Simulation summary

monoclinic C2GeSi3(100) surface (space group C2), 10.2 Å thick film by PBE -> IP 4.81 eV
rhombohedral AlGaSb2(11-20) surface (space group R3m), 13.2 Å thick film by PBEsol+D3 -> IP 4.57 eV
tetragonal GeSi2Sn (space group P-4m2), antimony dopant on a tin site (Sb_Sn), doped at 1 in 8, biaxially strained by +2% in the (001) plane by PBEsol -> cell length a 4.156 Å, c 5.685 Å, average distance from the impurity site to the 4 nearest atoms 2.612 Å, relative variation of the volume per atom -0.256 %
tetragonal CuGa2LiSe4 (space group I-4), germanium dopant on a gallium site (Ge_Ga) (site 2 of 2), 1 in every 8 substituted by r2SCAN -> cell length a 5.728 Å, c 11.08 Å, average distance from the impurity site to the 4 nearest atoms 2.546 Å, relative variation of the volume per atom 1.240 %